Computed values

[DD-PBE0 on HSE06 geometries] zinc blende gallium(III) arsenide (F-43m, #216), point defect Ti_i, charge +1, spin 3/2, about Td symmetry, nucleus: As with 4 Ga at 2.45 to 2.46 Å, 6.34 Å from the atom with the most spin, mean of 24 alike (remark: the isotropic part lacks core polarization): isotropic hyperfine coupling to arsenic-75 = 3.11 MHz, ⁷⁵As anisotropic hyperfine constant b (A∥ = a + 2b) = 0.26 MHz